First-principles data

compound, symmetry, case, theory, remark, result
magnesium yttrium aluminum germanide MgYAlGe₂, P3m1, -, r2SCAN+rVV10, -, electronic density of states near the Fermi level (within about 0.4 eV) 0.130 states/eV per atom
CuMg₂As₂O₈, P1̄, -, optB88-vdW, doubtful: it includes the strain energy of another functional's geometry, E_form -1.66 eV per atom
calcium gold arsenide CaAuAs, P6₃mc, "(112̄0) face, 4.4 Å thick film", HISS, -, electron affinity χ 3.31 eV
Mo-Fe compound MoFe₄, I4/m, "(110) face, 4.5 Å thick film", DFT (PBEsol), -, specific surface energy 3.19 J m⁻²
KLi3Ta4O12, Im-3, "N substituting for O, 1 in 24", DFT (PBEsol), -, calculated largest spacing between adjacent energy levels near the Fermi level 1.562 eV; calculated energy gap between occupied and unoccupied states 0.000 eV
IrB, Pnma, "(100) surface, 11.5 Å film", DFT-LDA, -, calculated bandgap 0.00 eV
lead hafnium oxide PbHfO₃, P1̄, "point defect N(O) (next to 3 Hf), on 1 of 18 sublattice sites", HSE06 hybrid DFT, "doubtful: a missing or small moment may come from starting with too little spin, or none", energy of substitution 5.57 eV
ZnCd₂S₂Te, Imm2, "(100) face, 4.1 Å thick film", r2SCAN meta-GGA, -, calculated bandgap 2.32 eV
Ag₂PO₄, I4/mmm, -, BLYP, -, electronic density of states near the Fermi level (within about 0.4 eV) 0.400 states/eV per atom
lithium barium tantalum oxide Li₃BaTa₄O₁₂, Im3̄, "neutral point defect Ta(Li), 40-atom supercell, referenced to the pure elements", HSE06 hybrid DFT, doubtful: it includes the strain energy of another functional's geometry, defect formation energy 5.41 eV
Co-Cu compound Co₂Cu₅, I4/mmm, -, DFT (PBEsol), -, bulk modulus 182 GPa
Pb₃Se₂Te, P3̄m1, "neutral point defect V(Te), 24-site supercell", HSE06 hybrid DFT, -, calculated energy gap between occupied and unoccupied states 0.000 eV